Simulation summary

formula	symmetry	theory	result
Ag2F6V	#14	r2SCAN+U shifted to the HSE06 gap	refractive index along the b axis at 589 nm 1.74; refractive index at 589 nm in a direction 62° from the a axis 1.75; refractive index (589 nm, 22° from c) 1.83
CoLiO4Rb2	#70	r2SCAN+U shifted to the HSE06 gap	index of refraction along a at a wavelength of 589 nm 2.26; refractive index along the b axis at 589 nm 2.12; n (E ∥ c, λ = 589 nm) 1.85
AuNSr2	#160	r2SCAN shifted to the HSE06 gap	ordinary index no at 589 nm (E ⊥ c) 3.62; n (E ∥ c, λ = 589 nm) 4.23
K3Pa2Se6Tl	#12	r2SCAN+rVV10 shifted to the HSE06 gap	refractive index (589 nm, 31° from c) 2.23; refractive index along the b axis at 589 nm 2.44; refractive index at 589 nm in a direction 44° from the a axis 2.55
BaBiFS2	#129	r2SCAN shifted to the HSE06 gap + spin-orbit coupling	ordinary index no at 589 nm (E ⊥ c) 4.10; n (E ∥ c, λ = 589 nm) 2.90
EuGe2K4Se6	#5	r2SCAN+rVV10 shifted to the HSE06 gap	index of refraction at 589 nm for light polarized perpendicular to the ab-plane 2.13; refractive index along the b axis at 589 nm 2.35; index of refraction along a at a wavelength of 589 nm 2.37
CrSe4V	#187	r2SCAN+rVV10 shifted to the HSE06 gap	ordinary index no at 589 nm (E ⊥ c) 3.92; n (E ∥ c, λ = 589 nm) 3.57
Sr2(C2HO4)2(C2O4)·2H2O	#14	r2SCAN+rVV10 shifted to the HSE06 gap	refractive index (589 nm, nearly ⊥ ab plane) 1.56; refractive index at 589 nm in a direction 9° from the a axis 1.62; refractive index along the b axis at 589 nm 1.66
AsBSi2	#122	r2SCAN shifted to the HSE06 gap	ordinary index no at 589 nm (E ⊥ c) 3.60; n (E ∥ c, λ = 589 nm) 3.41
BaPtUO6	P-31c	r2SCAN shifted to the HSE06 gap	ordinary index no at 589 nm (E ⊥ c) 2.22; n (E ∥ c, λ = 589 nm) 2.01
Br8CaLi2Np	#2	r2SCAN+rVV10 shifted to the HSE06 gap	n (λ = 589 nm, E at 47° to b) 1.84; refractive index (589 nm, 26° from c) 1.89; refractive index at 589 nm in a direction 36° from the a axis 1.92
BaCa4Te5	C2/m	r2SCAN+rVV10 shifted to the HSE06 gap	refractive index along the b axis at 589 nm 2.61; refractive index at 589 nm in a direction 54° from the a axis 2.61; refractive index (589 nm, 24° from c) 2.62
Pt2S6Sn	#12	r2SCAN+rVV10 shifted to the HSE06 gap	refractive index at 589 nm in a direction 20° from the a axis 3.33; refractive index (589 nm, 44° from c) 3.77; refractive index along the b axis at 589 nm 4.00
CdO6PbSe2	#148	r2SCAN shifted to the HSE06 gap	ordinary index no at 589 nm (E ⊥ c) 2.14; n (E ∥ c, λ = 589 nm) 2.01
ordered WSe0.5S1.5	#6	r2SCAN shifted to the HSE06 gap + spin-orbit coupling	index of refraction at 589 nm for light polarized perpendicular to the ab-plane 3.05; refractive index along the b axis at 589 nm 4.43; index of refraction along a at a wavelength of 589 nm 4.43
BiF5Sn	#15	r2SCAN shifted to the HSE06 gap + spin-orbit coupling	refractive index along the b axis at 589 nm 1.79; refractive index at 589 nm in a direction 20° from the a axis 1.83; refractive index (589 nm, 39° from c) 1.87
Ca2MoNbO6	#12	r2SCAN+U shifted to the HSE06 gap	principal refractive index at 589 nm (axis close to the bc-plane normal) 2.58; n (λ = 589 nm, E at 40° to b) 2.67; refractive index (589 nm, 40° from c) 2.71
H3IS	#160	r2SCAN+rVV10 shifted to the HSE06 gap	ordinary index no at 589 nm (E ⊥ c) 2.26; n (E ∥ c, λ = 589 nm) 1.99
Br5K2MgNa	#36	r2SCAN+rVV10 shifted to the HSE06 gap	index of refraction along a at a wavelength of 589 nm 1.73; refractive index along the b axis at 589 nm 1.75; n (E ∥ c, λ = 589 nm) 1.74
Sm3RuO7	Amm2	r2SCAN shifted to the HSE06 gap	index of refraction along a at a wavelength of 589 nm 2.43; refractive index along the b axis at 589 nm 2.43; n (E ∥ c, λ = 589 nm) 2.40
K2Li2O4Th	#12	r2SCAN shifted to the HSE06 gap	refractive index (589 nm, nearly ⊥ ab plane) 1.74; refractive index at 589 nm in a direction 5° from the a axis 1.78; refractive index along the b axis at 589 nm 1.80
BiCl8Mn2Rb	#2	r2SCAN+U+rVV10 shifted to the HSE06 gap	refractive index at 589 nm in a direction 24° from the a axis 1.89; n (λ = 589 nm, E at 39° to b) 1.93; refractive index (589 nm, 42° from c) 1.96
Ti2TeSe6	C2/m	r2SCAN+rVV10 shifted to the HSE06 gap	refractive index along the b axis at 589 nm 2.82; refractive index at 589 nm in a direction 33° from the a axis 3.11; refractive index (589 nm, 18° from c) 3.73
Br2Cs2MnO6V2	#35	r2SCAN+U shifted to the HSE06 gap	index of refraction along a at a wavelength of 589 nm 1.86; refractive index along the b axis at 589 nm 1.95; n (E ∥ c, λ = 589 nm) 1.93